Calculated properties

Q: What does transition-state theory on optB88-vdW//r2SCAN+rVV10 give for the reaction O-H* + GeH4 → O-GeH3* + H2 on amorphous HfO2 with 6.7 OH per nm² (1.19 nm² cell, gas at 10 Pa) (remark: r2SCAN+rVV10 missed its lab check on sticking probabilities; one patch of a glass that a learned potential made)?
A: The log10 of the net rate per site in s⁻¹ at 150 °C, ignoring competing reactions is -12.9, the log10 of the net rate per site in s⁻¹ at 250 °C, ignoring competing reactions is -10.3, the log10 of the net rate per site in s⁻¹ at 350 °C, ignoring competing reactions is -8.6 and the log10 of the net rate per site in s⁻¹ at 450 °C, ignoring competing reactions is -7.3.

Q: What does transition-state theory on ωB97M-V//r2SCAN+rVV10 give for the reaction [C2H3O2]* + MoO2Br2 → Br* + [C2H3O2]MoO2Br at a full inhibitor layer of acetic acid (bound by AcOH + OH* → C2H3O2* + H2O; 3.4 per nm²), less one molecule per cell, on amorphous SiO2 surface bearing 4.1 OH groups per nm² (1.45 nm² supercell, gas pressure 10 Pa) (remark: not checked against measurements; one patch of a glass that a learned potential made; the slab has a lower form; with estimated vibrations)?
A: The log10 of the net rate per site in s⁻¹ at 250 °C, ignoring competing reactions is -10.7, the log10 of the net rate per site in s⁻¹ at 400 °C, ignoring competing reactions is -8.5 and the log10 of the net rate per site in s⁻¹ at 550 °C, ignoring competing reactions is -7.1.

Task: estimate the transition-state theory on r2SCAN+rVV10 result for the reaction Mo(NtBu)2(NMe2)2 → Mo(NtBu)(NMe2)2* + NtBu* (Mo(NtBu)2(NMe2)2 = bis(tert-butylimido)bis(dimethylamido)molybdenum) at a full inhibitor layer of bis(dimethylamino)dimethylsilane (bound by SiMe2(NMe2)2 → SiC4H12N* + C2H6N*; 1.3 per nm²) on bare W(110) surface (1.48 nm² supercell, gas pressure 10 Pa) (remark: not checked against measurements; from a constrained structure, not a true saddle; the final products' energy is unknown; the inhibitors move aside, over an unknown barrier; with estimated vibrations).
Answer: log10 of the net rate per site in s⁻¹ at 150 °C, ignoring competing reactions -52.7, log10 of the net rate per site in s⁻¹ at 250 °C, ignoring competing reactions -43.9 and log10 of the net rate per site in s⁻¹ at 350 °C, ignoring competing reactions -37.9

Task: estimate the transition-state theory on ωB97M-V//r2SCAN+rVV10 result for the reaction BuCCH → C6H9* + H* (by C-H scission, opening one of the surface's Si-N bonds; BuCCH = 1-hexyne) on amorphous Si3N4 with 4.3 NH2 and 4.3 NH per nm² (1.16 nm² cell, gas at 10 Pa) (remark: r2SCAN+rVV10 missed its lab check on sticking probabilities; its edge-sharing tetrahedra may be unusually reactive; one patch of a glass that a learned potential made; the product can fall back, so it assumes a further step that takes 1 s; the slab has a lower form).
Answer: log10 of the net rate per site in s⁻¹ at 150 °C, ignoring competing reactions -11.5, log10 of the net rate per site in s⁻¹ at 250 °C, ignoring competing reactions -10.0, log10 of the net rate per site in s⁻¹ at 350 °C, ignoring competing reactions -10.4 and log10 of the net rate per site in s⁻¹ at 450 °C, ignoring competing reactions -10.8

Q: What does transition-state theory on rev-vdW-DF2//r2SCAN+rVV10 give for the reaction MoO2Cl2 → MoO2Cl* + Cl* at a full inhibitor layer of trimethoxy(propyl)silane (bound by Si(nPr)(OMe)3 → SiC6H15O3* + ½ H2; 1.9 per nm²) on bare Ru(0001) (1.57 nm² cell, gas at 10 Pa) (remark: not checked against measurements; from a constrained structure, not a true saddle; the adsorbed precursor is ionized, so this holds only at about one per cell; the inhibitors move aside, over an unknown barrier; the rate leaves out the wait in a deeper state, so may be far too fast; the top may be a constrained point on the way into the layer; with estimated vibrations)?
A: The log10 of the net rate per site in s⁻¹ at 250 °C, ignoring competing reactions is -0.7, the log10 of the net rate per site in s⁻¹ at 400 °C, ignoring competing reactions is -0.6 and the log10 of the net rate per site in s⁻¹ at 550 °C, ignoring competing reactions is -0.6.

Task: estimate the transition-state theory on r2SCAN+rVV10 result for the reaction [CH3O]* + Ru(tmm)(CO)3 → [CH3O]Ru(tmm)(CO)2* + CO (Ru(tmm)(CO)3 = tricarbonyl(trimethylenemethane)ruthenium) at a full inhibitor layer of trimethoxy(propyl)silane (bound by Si(nPr)(OMe)3 → SiC5H13O2* + CH3O*; 1.7 per nm²) on clean (100) surface of TiN (1.78 nm² supercell, gas pressure 10 Pa) (remark: not checked against measurements; from a constrained structure, not a true saddle; its electronic state is in doubt; the constraint may raise the top; the separated products may be too high; with estimated vibrations).
Answer: log10 of the net rate per site in s⁻¹ at 150 °C, ignoring competing reactions -21.7, log10 of the net rate per site in s⁻¹ at 250 °C, ignoring competing reactions -17.7 and log10 of the net rate per site in s⁻¹ at 350 °C, ignoring competing reactions -14.9

Q: What does transition-state theory on HSE06-D3(BJ)//r2SCAN+rVV10 give for the reaction C2H3O2* + H2O → AcOH + OH* at a full inhibitor layer of acetic acid (bound by AcOH + OH* → C2H3O2* + H2O; 4.1 per nm²) on amorphous TiO2 surface bearing 4.1 OH groups per nm² (1.46 nm² supercell, gas pressure 10 Pa) (remark: r2SCAN+rVV10 missed its lab check on layers' densities and losses; includes a rearrangement of the surface; one patch of a glass that a learned potential made; the loss may only thin the layer)?
A: The log10 of the net rate per site in s⁻¹ at 150 °C, ignoring competing reactions is 0.0, the log10 of the net rate per site in s⁻¹ at 250 °C, ignoring competing reactions is 1.2, the log10 of the net rate per site in s⁻¹ at 350 °C, ignoring competing reactions is 2.0 and the log10 of the net rate per site in s⁻¹ at 450 °C, ignoring competing reactions is 2.6.

Q: What does transition-state theory on rev-vdW-DF2//r2SCAN+rVV10 give for the reaction HCOOH → CHO2* + H* on amorphous Al2O3 with 7.2 OH per nm² (1.11 nm² cell, gas at 10 Pa) (remark: this method missed its lab check on sticking probabilities; includes a surface proton's move; no saddle was found; one patch of a glass that a learned potential made; the product can fall back, so it assumes a further step that takes 1 s; the slab has a lower form)?
A: The log10 of the net rate per site in s⁻¹ at 150 °C, ignoring competing reactions is 1.3, the log10 of the net rate per site in s⁻¹ at 250 °C, ignoring competing reactions is -1.6, the log10 of the net rate per site in s⁻¹ at 350 °C, ignoring competing reactions is -3.5 and the log10 of the net rate per site in s⁻¹ at 450 °C, ignoring competing reactions is -4.9.